DFT results

Task: estimate the LAK result for TiMoS₄ (P6̄m2, #187) (ε = +1.5% along [11̄00], all other strain components zero) (remark: doubtful: the average over energy may be far from the value at the Fermi level itself, and can even change the other way).
Answer: DOS within ~0.2 eV of EF 0.145 states/eV per atom

Task: estimate the GGA-PBEsol result for Fe4Ni (R-3m).
Answer: DOS within ~0.2 eV of EF 1.073 states/eV per atom, near-EF spin polarization -59.61 % and maximum spin magnetic moment on a single atom 2.543 μ_B

Task: estimate the RPBE result for PtNiSi₂ (Pmn2₁, #31) (+0.75% [010] uniaxial strain).
Answer: DOS within ~0.2 eV of EF 0.273 states/eV per atom

Task: estimate the r²SCAN result for CoCuSn₂ (P3̄m1, #164).
Answer: DOS within ~0.2 eV of EF 0.598 states/eV per atom and average electron speed at the Fermi level 5.795 10⁵ m/s

Task: estimate the r²SCAN result for LiCa₂In (Fm3̄m, #225).
Answer: DOS within ~0.2 eV of EF 0.472 states/eV per atom, average electron speed at the Fermi level 3.755 10⁵ m/s, GH 22.03 GPa, VRH Young's modulus 52.95 GPa, c11 46.41 GPa and c12 21.22 GPa

Task: estimate the GGA-PBEsol result for ordered NbAs₀.₅P₀.₅ (Imm2, #44) (+1.6% biaxial strain in (001), no Poisson relaxation) (remark: doubtful).
Answer: DOS within ~0.2 eV of EF 0.178 states/eV per atom and average electron speed at the Fermi level 3.112 10⁵ m/s

Task: estimate the GGA-PBE result for LiBe₂SiGe (P4/nmm, #129) ((001)-plane biaxial strain: -1.5%) (remark: doubtful).
Answer: DOS within ~0.2 eV of EF 0.204 states/eV per atom

Task: estimate the rSCAN result for Zr₄CN₃ (Pm3̄m, #221) ((001)-plane biaxial strain: -1.5%).
Answer: DOS within ~0.2 eV of EF 0.271 states/eV per atom

Task: estimate the vdW-DF-cx result for ordered NbMoSe₂.₅S₀.₅ (Pm, #6) ((001)-plane biaxial strain: +2.4%) (remark: doubtful: the average over energy may be far from the value at the Fermi level itself, and can even change the other way).
Answer: DOS within ~0.2 eV of EF 0.417 states/eV per atom

Q: What does DFT-LDA give for NiAl₂ (P3̄m1, #164)?
A: The DOS within ~0.2 eV of EF is 0.419 states/eV per atom.

Q: What does r²SCAN+D3(BJ) give for ScCl (R3̄m, #166)?
A: The DOS within ~0.2 eV of EF is 1.623 states/eV per atom and the average electron speed at the Fermi level is 1.114 10⁵ m/s.

Task: estimate the revTPSS result for Pb₂ZrRuO₆ (P4/mmm, #123).
Answer: DOS within ~0.2 eV of EF 0.263 states/eV per atom, near-EF spin polarization -71.76 % and maximum spin magnetic moment on a single atom 1.400 μ_B

Q: What does optB88-vdW give for In₂Al₂N₃Sb (P3m1, #156) (-3% biaxial strain in (0001), no Poisson relaxation)?
A: The DOS within ~0.2 eV of EF is 0.126 states/eV per atom.

Q: What does GGA-PBEsol give for ordered Ge₀.₁₂₅Sn₀.₈₇₅ (P4̄3m, #215) (-1.6% [110] uniaxial strain)?
A: The DOS within ~0.2 eV of EF is 0.076 states/eV per atom, the strain energy per atom is 1.732 meV per atom and the uniaxial stress (tension positive) is -0.990 GPa.

Task: estimate the GGA-PBEsol result for CrSeO₆ (P4mm, #99).
Answer: DOS within ~0.2 eV of EF 0.263 states/eV per atom

Q: What does DFT-LDA give for TaNb₂P₃ (P3̄m1, #164)?
A: The DOS within ~0.2 eV of EF is 0.728 states/eV per atom.

Q: What does MS2 give for LiCo₃C (Pm3̄m, #221) (treated as non-magnetic)?
A: The DOS within ~0.2 eV of EF is 0.830 states/eV per atom and the relative energy (reference: run with ferromagnetic initial moments) is 192.8 meV per Co atom.

Q: What does GGA-PBE give for FeB-type TiSi (at 10 gigapascals)?
A: The DOS within ~0.2 eV of EF is 0.284 states/eV per atom.

Q: What does r²SCAN give for Co₃PtSi₄ (R3, #146)?
A: The DOS within ~0.2 eV of EF is 0.415 states/eV per atom.

Task: estimate the r²SCAN+rVV10 result for MoAg (P4/mmm, #123) ((001)-plane biaxial strain: +1.2%).
Answer: DOS within ~0.2 eV of EF 0.702 states/eV per atom and average electron speed at the Fermi level 6.034 10⁵ m/s

Q: What does PW91 give for ZrNbF₆ (Fm3̄m, #225)?
A: The DOS within ~0.2 eV of EF is 1.064 states/eV per atom.

Task: estimate the DFT-LDA result for TiCu (P4/nmm, #129) ((001)-plane biaxial strain: -4.5%).
Answer: DOS within ~0.2 eV of EF 0.552 states/eV per atom, average electron speed at the Fermi level 4.411 10⁵ m/s, strain energy per atom 29.42 meV per atom and mean biaxial stress (tension positive) -6.839 GPa

Q: What does WC give for B1 LuN (+1.6% biaxial strain in (001), no Poisson relaxation)?
A: The DOS within ~0.2 eV of EF is 0.036 states/eV per atom.

Q: What does rev-vdW-DF2 give for 1T-CrS₂ ((0001)-plane biaxial strain: +0.8%)?
A: The DOS within ~0.2 eV of EF is 0.665 states/eV per atom, the average electron speed at the Fermi level is 2.733 10⁵ m/s, the near-EF spin polarization is 85.43 %, the maximum spin magnetic moment on a single atom is 2.326 μ_B, the strain energy per atom is 0.864 meV per atom and the mean biaxial stress (tension positive) is 1.204 GPa.